DFT results

## Mg2SO (P4/mmm)
GGA-PBE results
excess enthalpy over a mechanical mixture of Fm-3m MgO and Fm-3m MgS: 353.8 meV atom⁻¹

## Mg4SO3 (Pm-3m)
GGA-PBE results
remark: doubtful: it includes the strain energy of another functional's geometry
excess enthalpy over a mechanical mixture of Fm-3m MgO and Fm-3m MgS: 320.1 meV atom⁻¹